DFT results

| compound | space group | method | DOS(EF) (with SOC) [per eV per atom] |
|---|---|---|---|
| Pd₁₂AuIn₃ | #123 | r²SCAN | 0.67 |